## surface reaction SiH₄(ads) → SiH₃(ads) + H(ads) on Co/Si-terminated CoSi(100) initially covered with CH₂CHCH₂ at 3.4 per nm², surface cell area 1.17 nm²
r2SCAN+rVV10//rev-vdW-DF2 results
remark: the same calculation in rev-vdW-DF2 missed its lab check on clean surfaces' barriers; the layer rearranges into a higher form than its reference, and a lower one may exist; the slab's lower magnetic state isn't used
Ea,rev (from separately adsorbed products): 0.53 eV
transition-state energy referenced to the vapour-phase reactant: -0.86 eV

## HfZrO4 (space group Pc), C on O's site next to interstitial H, on the O site with 2 Hf + 1 Zr neighbours at a mean 2.11 Å, net spin 1 μB at charge +2 and 0 μB at charge +1, in a metastable form at charge +1
DD-r2SCAN results
remark: it has rearranged away from the named sites; one charge is never the lowest (negative U)
generalized coordinate change ΔQ, charge states +2/+1: 2.11 amu^½ Å
largest atomic displacement between the +2 and +1 charge states: 0.22 Å

## β-Ga2O3 (space group C2/m), Hf on Ga's site next to a vacancy of Ga, on the Ga site with 4 O neighbours at a mean 1.84 Å and the Ga site with 4 O neighbours at a mean 1.84 Å, net spin 2 μB at charge +2 and 1 μB at charge +1
DFT-r2SCAN results
remark: the spin is unsure; one charge is never the lowest (negative U); the pair isn't bound at some charges; such energies were too low in their lab check
vertical luminescence energy for conduction-band electron capture, initial defect charge +2: 0.46 eV

## RuAl intermetallic (space group Pm3̄m, #221), Ga randomly substituted for Al, defect-to-lattice-site ratio 25.0:100, corresponding to 50% of the aluminum positions
DFT-PBEsol results
shortest Al–Al distance: 2.94 Å
closest Al···Ga contact: 2.95 Å
closest Al···Ru contact: 2.56 Å
shortest Ga–Ga distance: 2.97 Å
closest Ga···Ru contact: 2.55 Å
shortest Ru–Ru distance: 2.93 Å

## PtAl₂ intermetallic (space group Fm3̄m, #225), fluorite structure, (111)[112̄] shear, other stress components relaxed
DFT-PBEsol results
remark: past the first instability in r2SCAN
τ_true at shear strain γ = 17.5%: 7.47 GPa
τ_true at shear strain γ = 21%: 8.24 GPa
τ_true at shear strain γ = 24.5%: 9.01 GPa
τ_true at shear strain γ = 28%: 9.84 GPa
τ_true at shear strain γ = 29.3%: 10.1 GPa
τ_true at shear strain γ = 29.8%: 10.1 GPa

## an adatom of Ni on free-standing monolayer MoS2 (2H) under 2% biaxial compression
DFT-HSE06 results
remark: such sites, shapes and spins missed their lab check
z(Ni) − z(outer atomic plane), charge state q = 0: 1.00 Å
net atomic charge of Ni from Bader analysis, charge state 0: 0.32 e
total spin moment, charge state -1: 1 μ_B
Ni–S bond length to the nearest neighbor (q = -1): 2.09 Å
z(Ni) − z(outer atomic plane), charge state q = -1: 1.04 Å
net atomic charge of Ni from Bader analysis, charge state -1: 0.24 e

## aqueous cleavage of the Si-Ge bond of Si(OH)-Ge at a corner of a ten-atom cage cut from silicon and capped with H, as on a (111) face, with Si elsewhere (a cluster model of SiGe) by water, neat H₂O, direct path not via an adduct, 3 added explicit H₂O
B3LYP-D4/C-PCM results
remark: this method missed its lab check; ωB97M-V's barriers for Ge and SiGe are far above those from measured etch rates
free energy rise between the two structures that determine the ωB97M-V barrier (25 °C): 82.4 kJ mol⁻¹

## 1.56 at.% Mg-substituted Si (Fd-3m, impurity density 7.7×10²⁰ cm⁻³), periodically doped with neutral impurities, r2SCAN cell parameters from before doping, excluding SOC
DFT-r2SCAN results
remark: not checked against measurements; its carriers are neither clearly free nor bound
supercell magnetic moment per dopant atom: 1.84 μ_B
spin magnetic moment at the Mg site: 0.05 μ_B
local magnetic moment on the neighbors of Mg: 0.36 μ_B

## P penetration into CoSi₂(110) (Co/Si termination), 1.2 P atoms/nm², from the lowest-energy site within 2.15 Å below the surface to the lowest-energy site at a depth of 2.15–4.3 Å
RPBE on rescaled rev-vdW-DF2 geometries results
remark: not checked against measurements; the saddle leads to a state with a displaced host atom; not the effective barrier, as the route passes a lower minimum that would trap the atom
ETS − EIS without zero-point energy: 0.12 eV

## amorphous Ga-Zn-O with Ga:Zn = 1:2, O atom (neighbours Ga at 1.87 Å (which has 4 O), Zn at 1.95 Å (4 O), Zn at 2.01 Å (4 O), Zn at 2.05 Å (4 O)), defect-free, melt-quenched sample 1, broadened by 1 eV, energy scale aligned to the experimental peak of ZnO
LAK with a full core hole on r2SCAN geometries results
remark: not checked against measurements; a learned potential made the glass
cross section at the 1st of 2 maxima in the O K-edge NEXAFS spectrum: 1.17 Mb
O K-edge XANES peak height (absolute cross section, 2nd of 2 peaks): 0.40 Mb

## polar orthorhombic HfO₂ (space group 29) with cation-site Ba at 6.25% and compensating O vacancies on 3.12% of the O sublattice, (001)-oriented film at 0% biaxial strain, single Hf₃₀Ba₂O₆₂ special quasirandom structure, lowest unconstrained polarization-switching path found for 32 formula units
DFT-r2SCAN results
remark: not checked against measurements
energy barrier to polarisation reversal, ΔEb: 30.6 meV per formula unit

## gas-phase Ta(N(CH₃)₂)5 + CH₃ -> Ta(CH₃NCH₂)(N(CH₃)₂)4 + CH₄
PBE0-D3(BJ)//ωB97X-D3(BJ) results
remark: the same calculation in ωB97M-V missed its lab check on transition metals' reaction enthalpies
ΔrH(298 K): -76.7 kJ mol⁻¹

## amorphous InGaZnO₄ cooled from the melt at 270 K/ps, O atom (bonded to 2 In and 1 Ga; 2.35 Å from the defect) at interstitial H (charge +1; as a hydroxyl; nearest metals Ga at 2.4 Å, Zn at 2.5 Å, Ga at 3.2 Å, Ga at 3.3 Å and In at 3.4 Å)
DFT-r2SCAN results
remark: such values missed their lab check; a learned potential made the glass
oxygen-17 quadrupolar coupling C_Q: 4.57 MHz
electric-field-gradient (EFG) asymmetry η: 0.60

## near-surface B diffusion into the Al-terminated NiAl(100) slab, from the most stable adsorbed state of B to its most stable absorbed state at depth ≤ 2.15 Å, at 1.5 atoms/nm²
RPBE + harmonic transition-state theory on rescaled rev-vdW-DF2 geometries and vibrations results
remark: not checked against measurements; the saddle leads to a state with a displaced host atom
log10 k (k in s⁻¹) at 200 °C: -10.0
log10 k (k in s⁻¹) at 300 °C: -6.0
log10 k (k in s⁻¹) at 400 °C: -3.1

## polar orthorhombic Hf₀.₅Zr₀.₅O₂ (space group 29) with cation-site Sr at 6.25% and compensating O vacancies on 3.12% of the O sublattice, Hf₁₅Zr₁₅Sr₂O₆₂ SQS (one configuration), (111) film strained biaxially by 0%, collective polarization reversal with role reversal of polar and spacer layers
DFT-r2SCAN results
remark: the same calculation in r2SCAN+rVV10 missed its lab check; real films switch at far lower fields
intrinsic coercive field for forward switching, from the steepest slope of the energy path: 5.8 MV/cm
intrinsic Ec from the steepest slope of the path (backward): 2.1 MV/cm

## monolayer H-MoSTe (Te-Mo-S from bottom to top) on monolayer MoSe₂ with AbA CaC stacking, stacking listed bottom to top, anions in uppercase, layers strained to a common in-plane lattice constant
rev-vdW-DF2 results
remark: not checked against measurements; sensitive to the choice of valence shells
energy relative to AbA BcB stacking: -8.31 meV per unit cell
interlayer distance between facing atomic planes: 3.331 Å